DFT results

compound & symmetry & case & functional & result \\
\hline
GeSnO$_{4}$ & P$\bar{4}$m2, #115 & - & MACE-MPA-0 (machine-learned potential) & V/N 11.1 A^3/atom \\
Cs$_{2}$YAgCl$_{6}$ & Fm$\bar{3}$m, #225 & biaxially strained by +1% in the (001) plane & DFT-PBE & calculated E$_{g}$ (direct) 4.088 eV \\